non-crystalline Ge20Te21Se59 (at.%) by r2SCAN with HSE06's shift (remark: a learned potential made the glass) => n (λ = 1550 nm) 2.816
non-crystalline Ge16Te11Se73 (at.%) by r2SCAN with HSE06's shift (remark: a learned potential made the glass) => n (λ = 1550 nm) 2.678
amorphous Hf83Si17 oxide by r2SCAN with HSE06's shift (remark: a learned potential made the glass) => computed band gap energy by the Tauc method 5.57 eV, n (λ = 633 nm) 2.006
amorphous Si58Al15B14Sr13 oxynitride with 58% N by r2SCAN (remark: a learned potential made the glass) => zero-frequency dielectric constant 8.40
non-crystalline HfO2–ZrO2–TiO2 (39 mol% HfO2, 39 mol% ZrO2, 22 mol% TiO2) by r2SCAN with HSE06's shift (remark: a learned potential made the glass) => computed band gap energy by the Tauc method 4.42 eV, n (λ = 633 nm) 2.210
non-crystalline Ge36Te35Se29 (at.%) by r2SCAN+rVV10 (remark: a learned potential made the glass) => ρ 4.921 g/cc, modulus of elasticity 22.0 GPa, mean coordination number (MCN) 2.71, bond length averaged over all bonds 2.534 Å, formation energy per atom -0.0528 eV per atom
non-crystalline Ge27As13Sb20Se40 (at.%) by r2SCAN with HSE06's shift (remark: a learned potential made the glass) => n (λ = 1550 nm) 3.977
non-crystalline Ge36Te28Se36 (at.%) by r2SCAN with HSE06's shift (remark: a learned potential made the glass) => n (λ = 1550 nm) 3.268
amorphous Hf73Al22Ti5 oxide by r2SCAN with HSE06's shift (remark: a learned potential made the glass) => computed band gap energy by the Tauc method 4.62 eV, n (λ = 633 nm) 2.037
non-crystalline ZrO2–Al2O3–HfO2 (74.3 mol% ZrO2, 9.3 mol% Al2O3, 16.4 mol% HfO2) by r2SCAN+rVV10 (remark: a learned potential made the glass) => ρ 5.893 g/cc, modulus of elasticity 146 GPa, average coordination number of the cations 6.31, bond length averaged over all bonds 2.090 Å, formation energy per atom -3.61 eV per atom
non-crystalline Si8Sb22Te63Se7 (at.%) by r2SCAN+rVV10 (remark: a learned potential made the glass) => ρ 5.394 g/cc, modulus of elasticity 17.7 GPa, mean coordination number (MCN) 2.57, bond length averaged over all bonds 2.766 Å, formation energy per atom -0.00767 eV per atom
non-crystalline HfO2–Nb2O5–SiO2–Al2O3 (69.4 mol% HfO2, 11.8 mol% Nb2O5, 12.9 mol% SiO2, 5.9 mol% Al2O3) by r2SCAN (remark: a learned potential made the glass) => zero-frequency dielectric constant 16.7
non-crystalline Al2O3–SrO (85.2 mol% Al2O3, 14.8 mol% SrO) by r2SCAN+rVV10 (remark: a learned potential made the glass) => ρ 3.258 g/cc, modulus of elasticity 142 GPa, average coordination number of the cations 4.72, bond length averaged over all bonds 1.907 Å, formation energy per atom -3.23 eV per atom
amorphous Zn74Ge26 oxide by r2SCAN+rVV10 (remark: a learned potential made the glass) => ρ 5.169 g/cc, modulus of elasticity 84.9 GPa, average coordination number of the cations 4.23, bond length averaged over all bonds 1.932 Å, formation energy per atom -1.63 eV per atom
non-crystalline HfO2–Y2O3–Al2O3–Ta2O5 (75 mol% HfO2, 15 mol% Y2O3, 5.6 mol% Al2O3, 4.4 mol% Ta2O5) by r2SCAN (remark: a learned potential made the glass) => zero-frequency dielectric constant 19.8
amorphous Al56Sc28Hf16 oxide by r2SCAN (remark: a learned potential made the glass) => zero-frequency dielectric constant 13.0
non-crystalline HfO2–SiO2–Al2O3 (75.5 mol% HfO2, 18.1 mol% SiO2, 6.4 mol% Al2O3) by r2SCAN+rVV10 (remark: a learned potential made the glass) => ρ 7.520 g/cc, modulus of elasticity 134 GPa, average coordination number of the cations 5.69, bond length averaged over all bonds 2.015 Å, formation energy per atom -3.51 eV per atom
non-crystalline Al0.53Hf0.47O0.83N0.6 by r2SCAN (remark: a learned potential made the glass) => zero-frequency dielectric constant 16.5
non-crystalline Si0.55Al0.45O1.06N0.48 by r2SCAN (remark: a learned potential made the glass) => zero-frequency dielectric constant 7.62
non-crystalline Si9Se91 (at.%) by r2SCAN+rVV10 (remark: a learned potential made the glass) => ρ 4.001 g/cc, modulus of elasticity 12.2 GPa, mean coordination number (MCN) 2.17, bond length averaged over all bonds 2.339 Å, formation energy per atom -0.0374 eV per atom
non-crystalline HfO2–SiO2–ZrO2 (71 mol% HfO2, 24 mol% SiO2, 5 mol% ZrO2) by r2SCAN (remark: a learned potential made the glass) => zero-frequency dielectric constant 13.6
amorphous Al39B32Si29 oxynitride with 49% N by r2SCAN+rVV10 (remark: a learned potential made the glass) => ρ 2.809 g/cc, modulus of elasticity 163 GPa, average coordination number of the cations 3.86, bond length averaged over all bonds 1.705 Å, formation energy per atom -1.97 eV per atom
amorphous Sn78Al11Zn11 oxide by r2SCAN with HSE06's shift (remark: a learned potential made the glass) => computed band gap energy by the Tauc method 2.28 eV, n (λ = 633 nm) 2.050
non-crystalline SnO2–In2O3–Ga2O3–Al2O3 (65.8 mol% SnO2, 20.8 mol% In2O3, 7.4 mol% Ga2O3, 6 mol% Al2O3) by r2SCAN+rVV10 (remark: a learned potential made the glass) => ρ 6.357 g/cc, modulus of elasticity 127 GPa, average coordination number of the cations 5.56, bond length averaged over all bonds 2.060 Å, formation energy per atom -1.90 eV per atom